First-principles data

According to HSE06 with spin-orbit coupling, Zn₂SiTe₄ in I-42m, no. 121 has an Eg (HSE06+SOC) of 1.67 eV, a HSE06 spin splitting at the valence band maximum of 0.000 meV, a linear-in-k spin-splitting parameter of the valence band edge from HSE06 of 0.13 eV Å, a Rashba-like share of the spin pattern at the top of the valence band (HSE06 hybrid functional) of 0.00 %, a spin splitting at the bottom of the conduction band with the HSE06 hybrid functional of 1 meV and a HSE06 k-linear spin-splitting coefficient at the CBM of 0.08 eV Å.